DFT results

2H-barium nickelate, W_{Ni} center, site fraction 1/6 by LDA+U => net spin magnetisation per cell 2 μB, maximum local spin moment 0.817 μB
Ga3AlSe3S [P63mc], Ge substituting for Al, 1 in 6 by PBEsol+D3(BJ) (remark: doubtful) => net spin magnetisation per cell 0.207 μB, maximum local spin moment 0.041 μB
Mg2ZrTiO6 [P4mm], In_{Ti} center, site fraction 1/4 by SCAN+rVV10 (remark: doubtful: the moment doesn't fit the electron count, so bands are partly filled on this k-mesh) => net spin magnetisation per cell 0.777 μB, maximum local spin moment 0.535 μB
beta-Al2TiO5 [Cmcm], Ni substituting for Al, 25% Ni by r2SCAN+rVV10 => net spin magnetisation per cell 1 μB, maximum local spin moment 0.871 μB